DFT results

PbIrNb [F-43m] by GGA-PBEsol => isotropic shear modulus μ (Hill approximation) 58.86 GPa, E_Hill 158.9 GPa, C11 255.0 GPa, C12 136.1 GPa, C44 58.45 GPa
CaNaTeI [R3m] by WC => V/N 33.1 Å³/atom